DFT results

Q: What does DFT-PBEsol give for the (11-20) surface plane of Pt2NiCuAl6 (P3m1, #156) (t_film = 8.3 Å)?
A: The work function is 4.80 eV.

Q: What does DFT-HSE06 give for a (10-10) slab of Ba5Ca (thickness ≈ 13 Å, indexed as {11-20} in the underlying hexagonal cell, Sr substituted for the outermost Ba)?
A: The work function is 2.49 eV.

Task: estimate the TM result for a (110) slab of MgPtIn (~11 Å thick, outermost In replaced by Cd).
Answer: work function 3.94 eV

Task: estimate the r2SCAN+SOC result for the (110) surface plane of TiTaNbMo6 (Fmm2, #42) (t_film = 8.6 Å).
Answer: work function 4.07 eV

Q: What does DFT-HSE06 give for the (110) surface of MgLaYAg (P4mm) (7.9 Å film)?
A: The work function is 3.21 eV.

Task: estimate the r2SCAN+rVV10 result for the (110) surface plane of TaCo8 (I4/mmm, #139) (t_film = 10.6 Å).
Answer: work function 4.54 eV

Task: estimate the DFT-PBEsol result for a two-dimensional structure of MoVS3Se (remark: doubtful).
Answer: work function 5.90 eV

Q: What does DFT-PBEsol give for the (10-10) surface plane of BaV2CoO8 (P-3, #147) (t_film = 8.9 Å) (remark: doubtful)?
A: The work function is 6.73 eV.

Task: estimate the HSEsol result for the (010) surface plane of Nb5Al (Cmmm, #65) (t_film = 6.8 Å).
Answer: work function 4.96 eV

Task: estimate the SCAN+rVV10 result for the (11-20) surface plane of Au2GeSb (R-3m, #166) (t_film = 4.0 Å) (remark: doubtful).
Answer: work function 4.52 eV

Task: estimate the r2SCAN+SOC result for the (100) surface plane of TiNb7 (I4/mmm, #139) (t_film = 9.2 Å).
Answer: work function 4.59 eV

Task: estimate the DFT-r2SCAN result for the (100) surface plane of BaAuZn2Si (I4mm, #107) (t_film = 4.4 Å).
Answer: work function 2.98 eV

Task: estimate the DFT-PBEsol result for the (10-10) surface of Sc3RuCo2Sn3 (P-62m) (19.2 Å film).
Answer: work function 4.09 eV

Task: estimate the DFT-r2SCAN result for the (101) surface plane of Hf5AlPb2 (I4/mcm, #140) (t_film = 12.3 Å).
Answer: work function 3.73 eV

Q: What does DFT-HSE06 give for the (11-20) surface plane of MgHf4InN2 (P-6m2, #187) (t_film = 8.0 Å)?
A: The work function is 3.33 eV.

Q: What does DFT-PBEsol give for the (11-20) surface plane of Fe2Co3Pd3 (P3m1, #156) (t_film = 4.0 Å)?
A: The work function is 4.60 eV.

Q: What does DFT-PBEsol give for the (001) surface plane of Tl2RuCl2Br4 (C2/m, #12) (t_film = 5.8 Å)?
A: The work function is 5.81 eV.

Task: estimate the v2-sregTM result for a (010) film of MoPt5 (about 12 Å thick, with Ir for the outermost Pt).
Answer: work function 5.25 eV

Task: estimate the vdW-DF-C09 result for the (100) surface plane of SrAg5In (I-4m2, #119) (t_film = 10.8 Å).
Answer: work function 3.86 eV

Experiment gives Ga (Cmce) a work function of 4.32 eV (polycrystal, photoelectric effect).
Task: estimate the HSE12s result for the (001) surface plane of gallium-III (I4/mmm, #139) (t_film = 11.2 Å).
Answer: work function 4.07 eV

Q: What does HSE12 give for the (001) surface plane of SrBiAs (Cmcm, #63) (t_film = 10.8 Å)?
A: The work function is 3.74 eV.

Q: What does v2-sregTM give for the (0001) surface of BiAs3 (R-3m) (11.0 Å film) (remark: doubtful)?
A: The work function is 4.48 eV.

Task: estimate the DFT-PBEsol result for the (101) surface plane of Hf2MnB2 (P4/mbm, #127) (t_film = 5.8 Å).
Answer: work function 3.69 eV

Q: What does DFT (LDA) give for the (110) surface plane of TaCu2Al (P4mm, #99) (t_film = 9.9 Å)?
A: The work function is 4.60 eV.

Task: estimate the DFT-PBEsol result for the (110) surface plane of Pd4Te (P-42_1c, #114) (t_film = 7.6 Å).
Answer: work function 4.60 eV

Task: estimate the HSE12s result for the (110) surface of HfPd5In4 (P4/mmm) (9.4 Å film).
Answer: work function 4.40 eV

Task: estimate the DFT-r2SCAN result for the (10-10) surface plane of La2Pd6Al (P-3m1, #164) (t_film = 9.9 Å).
Answer: work function 3.23 eV

Q: What does TM give for the (0001) surface of NiSn3 (P63/m) (4.0 Å film)?
A: The work function is 4.22 eV.

Q: What does HSEsol give for a (100) slab of Sc2Ni6Si (~8 Å thick, indexed on the ordered crystal's axes, outermost Ni replaced by Co) (remark: doubtful)?
A: The work function is 3.90 eV.

Task: estimate the v2-sregTM result for the (001) surface plane of PdHg (P2_13, #198) (t_film = 13.0 Å).
Answer: work function 4.47 eV

Task: estimate the HISS result for the (100) surface plane of Rh3Pt (I4/mmm, #139) (t_film = 9.5 Å).
Answer: work function 5.45 eV

Task: estimate the HLE17 result for the (10-11) surface plane of HfCu2 (P6/mmm, #191) (t_film = 11.2 Å).
Answer: work function 4.48 eV